Simulation summary

harmonic transition-state theory on optB88-vdW//rev-vdW-DF2 run on reaction Ru(tmm)(CO)3* → Ru(tmm)(CO)2* + CO* on Al-terminated RuAl(100) precovered with 3.1 CH3CH(CH2)CH3 per nm², 1.61 nm² cell, tmm: trimethylenemethane (remark: the same calculation in rev-vdW-DF2 missed its lab check on clean surfaces' barriers; may be too fast, as any rise to the separated fragments isn't counted) finished: 200 °C forward rate constant, log10(k/s⁻¹) = 5.0, 300 °C forward rate constant, log10(k/s⁻¹) = 6.1, 400 °C forward rate constant, log10(k/s⁻¹) = 6.9
HSE06 (relaxed in HSE06) + transition-state theory with r2SCAN prefactors run on H at an interstitial site in amorphous In-Ga-Zn oxide (In:Ga:Zn = 2:1:3 at. ratio), 162-atom model no. 7 (remark: a learned potential made the glass; the activation energy is too high, to judge by measurements) finished: base-10 logarithm of the diffusivity prefactor D0 in cm²/s in the +1 charge state, 100–400 °C = -1.8
r2SCAN run on amorphous In2O3, O atom (bonded to 3 In; 3.23 Å from the defect) at an O vacancy (charge 0; the missing O was bonded to 3 In; nearest metals In at 1.9 Å, In at 2.0 Å, In at 2.3 Å, In at 2.5 Å and In at 3.4 Å) (remark: not checked against measurements; a learned potential made the glass; it may ionize in a larger cell; includes a lasting rearrangement of the glass; with the core hole its sign may differ) finished: initial-state ΔBE(O 1s) vs. the O mean in the defect-free film = -0.12 eV, initial-state oxygen 1s core-electron binding energy minus that of the same atom without the defect = 0.25 eV
rev-vdW-DF2 run on bare rutile TiO2(110), ordered monolayer of the phosphonic acid C11H23O3P (R-PO(OH)2 → RPO3H* + H*, R = undec-10-enyl, H* on a surface anion), 2.61 molecules per nm², 1 per cell (remark: this kind of calculation missed its lab check; sensitive to the slab's thickness) finished: SAM thickness (uncoated surface's top atom to molecules' top atom, H atoms excluded) = 8.5 angstrom
r2SCAN on HSE06 geometries run on monoclinic HfO2 [#14], Al-for-Hf substitution next to a W-for-Hf substitution, charge 0, spin 1/2, about C1 symmetry, nucleus: Hf with 7 O at 2.03 to 2.31 Å, 3.49 Å from the atom with the most spin (remark: hardly checked against measurements for such a metal; the isotropic part lacks core polarization) finished: isotropic hyperfine coupling constant of ¹⁷⁷Hf = 6.30 MHz, ¹⁷⁷Hf anisotropic hyperfine parameter b (A∥ = a + 2b) = -0.20 MHz
PW6B95-D3(BJ)//ωB97X-D3(BJ) run on the gas-phase abstraction Ru(PhEt)(chd) + F → Ru(cyclo[CH2CHCHCHCHCH])(PhEt) + HF, PhEt: ethylbenzene, chd: 1,3-cyclohexadiene (remark: the same calculation in ωB97M-V missed its lab check on activation energies) finished: H(TS) − H(separated reactants) at 298 K on the doublet (S = 1/2) surface = -175.1 kJ/mol
HISS run on Si dangling bond (backed by three O) with added F near the interface of nitrided SiO2 on Si(110), 6.1 Å from interface 1 on the amorphous SiO2 side (remark: one site in one model; the site was built around H, so may be tight; a lower structure may be missing; not checked against measurements) finished: energy of the passivation reaction with respect to free F2 molecules, for a Fermi level at the center of the Si bandgap (negative values exothermic) = -6.43 eV, passivation energy with HF, releasing 1/2 H2 (negative if exothermic, Fermi level at Si midgap) = -3.39 eV
PBEsol run on (101) surface of α-cristobalite SiO2 with 4.9 Q³ silanols/nm², band of the Si-O stretch of OH bonded to Si (mixed with the motion of the slab's own bonds; bend of OH bonded to Si; 2 modes per cell) at the reacting site before the step O-SiMe3* + MgCp2 → O-Mg(C5H5)* + Si(C5H5)Me3 (earlier: SiMe3(NMe2) binds at O-H and loses NMe2 as HNMe2), 1.6 nm² surface cell (remark: not checked against measurements) finished: infrared intensity per cell for polarization perpendicular to the surface = 2.8 km/mol
HSE06 run on zinc blende SiGe, interstitial Mn, an ordered alloy, charge +1, spin 2, about C3v symmetry, nucleus: Ge with 4 Si at 2.39 to 2.47 Å and 1 Mn at 2.83 Å, 2.83 Å from the atom with the most spin, mean of 3 alike (remark: the isotropic part lacks core polarization) finished: isotropic hyperfine coupling A_iso of the ⁷³Ge nucleus = -1.82 MHz, b(⁷³Ge) (hyperfine tensor with A∥ = a + 2b) = 0.24 MHz
transition-state theory on r2SCAN+rVV10 run on a-SrTiO3, reaction Sr-O + H2 → Sr-H + H-O of one molecule with one Sr-O bond, bond length 2.47 Å, site chosen for a low product, attacked atom Sr (8 O), leaving atom O (1 Ti, 2 Sr, at 102° and 117° to the bond) (remark: not checked against measurements; a learned potential made the glass; other bonds change too; reducing the cations instead may be far more favourable; the attacked bond doesn't fully break; a higher saddle may lie on the way; no tunnelling or back reaction) finished: common logarithm of the preexponential factor A in s⁻¹ (T = 25 °C, zero-point contribution included) = 14.0, common logarithm of the preexponential factor A in s⁻¹ (T = 400 °C, zero-point contribution included) = 13.2, common logarithm of the preexponential factor A in s⁻¹ (T = 900 °C, zero-point contribution included) = 12.9
LDA run on polar Pca2₁ phase of HfO2 doped with N on 3.12% of anion sites and compensated by vacancies on 1.56% of O sites, (001) film, 0% biaxial, Hf32O61N2 cell, coherent reversal (tetragonal pathway) (remark: not checked against measurements) finished: ferroelectric switching barrier = 68.5 meV per formula unit, energy of the switched state referenced to the as-built state, dopants staying on the same sites = 14.7 meV per formula unit, spontaneous polarization Ps (half the switched charge along c) = 52.6 μC/cm²
PBE0-D3(BJ)/SMD//B3LYP-D4 run on the aqueous cleavage of the Y-O bond of Y(OH)2(H2O)-OY(OH)2(H2O) (a cluster model of Y2O3) by H3PO4, 3 further explicit waters, etchant at 1 mol/L, a path on which the metal first binds the new group (remark: this method missed its lab check; the change with temperature is unreliable; the metal has fewer neighbors than in many solids, so may react far more easily than its film; the metal may hold too few waters; ωB97M-V's barriers on metals are below measured ones; forms with a further bridge, which can be much lower, were left out) finished: per-bond log10 TST rate (rate in s⁻¹) for 1 M etchant at T = 80 °C = 4.9, per-bond log10 TST rate (rate in s⁻¹) for 1 M etchant at T = 160 °C = 6.3
HSE06 on r2SCAN+rVV10 geometries run on wurtzite-type GaN with calcium substituted on 16.7% and silicon on 16.7% of the cation sites, (0001) layer under equibiaxial strain of 0%, one Ga32Ca8Si8N48 special quasi-random cell, domain-wall-free polarity inversion through the h-BN-like layered structure finished: computed energy gap (at the transition state) = 2.4 eV
r2SCAN + T-matrix run on diamond (C), Au at a substitutional site, neutral defect with 3 unpaired electrons (remark: not checked against measurements; leaves out scattering by the defect's spin or reorientation) finished: lowest resonant phonon-scattering frequency, sharp or broad, from the scattering phase shifts = 4.6 THz
HSE06 run on O at an interstitial site in amorphous In-Ga-Zn oxide (In:Ga:Zn = 4:2:3 at. ratio), at a site where it rests at charge 0 as a peroxide ion, with O bonded to In at 2.14 Å, In at 2.25 Å, In at 2.34 Å, and O bonded to In at 2.15 Å, Fermi level at the conduction band minimum, against ½O2 (remark: a learned potential made the glass; not checked against measurements, and a related check on crystals missed; one site in one model) finished: formation energy at charge 0 = 0.95 eV
ωB97M-V//r2SCAN+rVV10 run on otherwise hydrogen-covered 4H-SiC(0001), reaction H(g) + Cl* → HCl(g) (abstraction by a radical) at a surface Si atom, H* on an Si next to the site, 0.98 nm² cell (remark: r2SCAN+rVV10 missed its lab check on barriers) finished: ΔE‡ (from the adsorbed state) = 0.82 eV, ETS − E(separated reactants) = 0.85 eV, barrier for the back reaction of the adsorbed products = 0.51 eV
PBEsol ΔSCF on r2SCAN+rVV10 geometries run on surface-hydroxylated m-ZrO2(-111) (4.5 OH_br/nm²), C atom (bonded to 2 H and 2 C; one of 2 alike) of intact adsorbed tricarbonyl(1,3-cyclohexadiene)ruthenium, surface coverage 0.75 nm⁻² (remark: not checked against measurements) finished: core-level C 1s binding-energy shift (relative to C bonded to 2 H and 2 C in gaseous Ru(chd)(CO)3) = -0.46 eV
r2SCAN run on molybdenite (MoS2) [#194], N-for-S substitution next to a Ti-for-Mo substitution, 2H structure, lattice parameters fixed at measured values, net charge -1 finished: q_Bader(Mo) averaged over 2 atoms 2.4 Å from the defect center = 1.40 e, S Bader charge (one atom, 2.4 Å from the defect center) = -0.69 e, q_Bader(S) averaged over 2 atoms 2.7 Å from the defect center = -0.72 e, q_Bader(S) averaged over 2 atoms 3.2 Å from the defect center = -0.72 e, q_Bader(Mo) averaged over 2 atoms 3.4 Å from the defect center = 1.26 e, q_Bader(S) averaged over 2 atoms 3.4 Å from the defect center = -0.66 e
PBEsol run on bare Rh(111), band of the symmetric Co-C stretch of CH bonded to two C and Co (one mode per cell) at the reacting site after the step CoCp(CO)2 → Co(C5H5)(CO)* + CO*, 1.0 nm² cell (remark: not checked against measurements; the product may have lower forms) finished: infrared intensity per cell for polarization perpendicular to the surface = 1.7 km/mol
r2SCAN run on amorphous In-Ga-O with In:Ga = 1:2, In atom (with a share of the trapped electrons; neighbours O at 2.10, 2.38 and 2.54 Å; nearest metal Ga at 3.04 Å; 2.52 Å from the defect) at an O vacancy holding one H (charge -1; as H on metal; the missing O was bonded to 1 In and 3 Ga; nearest metals Ga at 1.7 Å, Ga at 1.9 Å, Ga at 2.2 Å, In at 2.5 Å and Ga at 3.4 Å) (remark: such values missed their lab check, which had only other elements; a learned potential made the glass; it may ionize in a larger cell; metals trap two of the electrons, and in HSE06 such forms are almost never as stable as charge +1) finished: ¹¹⁵In C_Q = -394 MHz, ηQ = 0.34
optB88-vdW//rev-vdW-DF2 run on SiF3N(CH3)2 adsorbed on the Si/Ti-terminated Ti5Si3(0001) surface (remark: the same calculation in rev-vdW-DF2 missed its lab check; the program warned about an electronic state) finished: energy of adsorption (negative = exothermic) = -2.12 eV, formation energy referenced to gas-phase CH4, NH3, SiH4, HF and H2 = -4.91 eV
rev-vdW-DF2 run on TaCl5 adsorbate on the Al termination of Al3Ta(110) with an existing C2H5 adlayer (5.0 C2H5 nm⁻²), supercell area of 1.4 nm² (remark: this method missed its lab check on clean surfaces) finished: energy of adsorption (negative = exothermic) = -0.42 eV
harmonic transition-state theory on r2SCAN+rVV10//rev-vdW-DF2 run on MoO2Br2(a) → MoO2Br(a) + Br(a) on the Mo(321) surface with a preadsorbed oxygen density of 10.8 atoms/nm², supercell area of 1.11 nm² (remark: the same calculation in rev-vdW-DF2 missed its lab check on clean surfaces' barriers; the layer rearranges into a higher form than its reference, and a lower one may exist; may be too fast, as any rise to the separated fragments isn't counted) finished: 200 °C forward rate constant, log10(k/s⁻¹) = 6.1, 300 °C forward rate constant, log10(k/s⁻¹) = 7.3, 400 °C forward rate constant, log10(k/s⁻¹) = 8.1, log10(reaction probability per collision from the gas) at 300 °C, site blocking by the layer ignored = 0.0
r2SCAN molecular dynamics run on hydroxylated MgO(111), with 13.1 bridging OH per nm², recoil ejection of Mg from the surface, kick along the outward normal to the Mg atom, which has 6 Mg-O bonds to the surface and lies 2.02 Å below the highest atom, 0.91 nm² cell at 0 K, one trajectory after a recoil of 22.13 eV finished: force on Mg at 4.12 fs (positive back toward the surface) = 5.38 eV/Å, force on Mg at 8.49 fs (positive back toward the surface) = 4.29 eV/Å, force on Mg at 12.36 fs (positive back toward the surface) = 2.68 eV/Å, force on Mg at 17.23 fs (positive back toward the surface) = 4.10 eV/Å, force on Mg at 21.49 fs (positive back toward the surface) = 5.25 eV/Å, force on Mg at 27.23 fs (positive back toward the surface) = 5.15 eV/Å